[r2SCAN+rVV10, from the optical spectrum] BaPb3Bi4 (#123): plasma energy of the free electrons = 5.35 eV
[r2SCAN+rVV10] NaLiZnBr4 (#7): static dielectric constant = 5
[r2SCAN meta-GGA] SrCu2Si2 (I4/mmm): net magnetic moment = 0.0 μB per atom
[r2SCAN meta-GGA] NaTlAl2Te4 (#97): electronic permittivity = 8.25
[r2SCAN meta-GGA] Ba[BO(OH)2]2 (#12): formation energy = -2.0 eV per atom
[r2SCAN meta-GGA] ReTeS (#216): density = 8.83 g/cm³, cohesive energy = 4.70 eV/atom
[rev-vdW-DF2] ICl3 (#2): net magnetic moment = 0.0 μB per atom
[r2SCAN meta-GGA] Sr2LaNbO6 (#4): electronic permittivity = 4.15, lowest optical vibration at Γ = 73 cm⁻¹, highest vibration at Γ, with the longitudinal shift = 735 cm⁻¹, mean frequency of the polar vibrations = 127 cm⁻¹